compound & symmetry & system & functional & result \\
\hline
molybdenum monocarbide & P6$_3$/mmc, no. 194 & - & GGA-PBE & average DOS within approximately ±0.2 eV of the Fermi level 0.335 states/eV per atom \\
CuZr & Pm$\bar{3}$m, no. 221 & -3% biaxial strain in the (111) plane & GGA-PBEsol & average DOS within approximately ±0.2 eV of the Fermi level 1.319 states/eV per atom; mean Fermi speed 3.110 10⁵ m/s; largest on-site spin moment 0.004 Bohr magnetons; E(ε) − E(0) 18.12 meV atom⁻¹; average in-plane normal stress (+ tensile, − compressive) -5.771 GPa \\